crystal; symmetry; system; theory; remark; substitution energy [eV]
TaRh; P4/nmm; molybdenum substituting for tantalum (Mo_{Ta}), 1/16 substitution; PET-OMat-S (machine-learned potential); -; 0.74
B1 yttrium nitride; -; selenium substituting for nitrogen (Se_{N}), 1/27 substitution; vdW-DF3-opt1; -; 1.49
Al2Te2BrI; Cm; bismuth substituting for tellurium (Bi_{Te}) (site 1 of 2), 1/12 substitution; LDA; doubtful; 1.97
ZrSnS2Se2; P-1; gallium substituting for tin (Ga_{Sn}), 1/4 substitution; MACE-MPA-0+D3(BJ) (machine-learned potential); -; 0.34
C54 RuAl2; -; copper substituting for ruthenium (Cu_{Ru}), 1/8 substitution; PET-OMat-S+D3(BJ) (machine-learned potential); -; 2.39
sodium hexafluorostannate; P-31m; mercury substituting for sodium (Hg_{Na}), 1/6 substitution; PBEsol; -; 4.85
Sr2CaCu2; P4/mbm; yttrium substituting for calcium (Y_{Ca}), 1/6 substitution; r²SCAN; -; 0.26
Z phase (NbCrN); -; selenium substituting for nitrogen (Se_{N}), 1/8 substitution; PET-OMAD-S (machine-learned potential); -; 3.83
Hg2Zn2SeTe3; Pm; phosphorus substituting for selenium (P_{Se}) (site 1 of 2), 1/4 substitution; LDA; doubtful: it includes the strain energy of another functional's geometry; 0.92
MgPt3O6; Cmmm; sodium substituting for magnesium (Na_{Mg}), 1/6 substitution; HSE06; doubtful: it includes the strain energy of another functional's geometry; 2.79
Ni6Zn2N; P4/mmm; mercury substituting for zinc (Hg_{Zn}), 1/8 substitution; LDA; doubtful: it includes the strain energy of another functional's geometry; 1.06
LaSc2O4; I41/amd; lutetium substituting for scandium (Lu_{Sc}), 1/8 substitution; PBEsol; -; 0.17
Sc6SnSe5; C2/m; aluminum substituting for scandium (Al_{Sc}) (site 1 of 2), 1/24 substitution; PBEsol; -; 2.37
chalcopyrite copper indium telluride; -; antimony substituting for indium (Sb_{In}), 1/8 substitution; r2SCAN+rVV10; -; 1.86
FrCdCl3; Pm-3m; Zn substituting for Cd, 1 in 8; SCAN+rVV10; doubtful: it includes the strain energy of another functional's geometry; 0.34
Ba2ZnO3; C2/c; Na substituting for Ba (site 2 of 2), 1 in 8; rVV10; doubtful: it includes the strain energy of another functional's geometry; 3.90
nickel chromite; I41/amd; aluminum substituting for nickel (Al_{Ni}), 1/4 substitution; PBEsol; doubtful; -4.18
KNa2SbCl6; R3; lead substituting for sodium (Pb_{Na}) (site 1 of 2), 1/8 substitution; LDA; doubtful: it includes the strain energy of another functional's geometry; 3.31
HfW2MoSi8; Fmmm; germanium substituting for silicon (Ge_{Si}) (next to 1 Mo, 5 Si and 4 W), 1/16 substitution; r²SCAN; -; 0.63
Zr2InN; P63/mmc; bismuth substituting for indium (Bi_{In}), 1/8 substitution; SG4; doubtful: it includes the strain energy of another functional's geometry; 0.32
dinickel boride; I4/mcm; manganese substituting for nickel (Mn_{Ni}), 1/16 substitution; r²SCAN; -; -0.02
CaLa2CSn; P2/m; gallium substituting for tin (Ga_{Sn}), 1/6 substitution; MACE-MPA-0 (machine-learned potential); -; 1.27
hexagonal chromium disilicide; -; iridium substituting for chromium (Ir_{Cr}), 1/9 substitution; HSE06; doubtful: it includes the strain energy of another functional's geometry; 1.26
Zr5Si4; P63/mcm; arsenic substituting for silicon (As_{Si}) (13-fold site), 1/16 substitution; r2SCAN+SOC; doubtful: it includes the strain energy of another functional's geometry; -0.89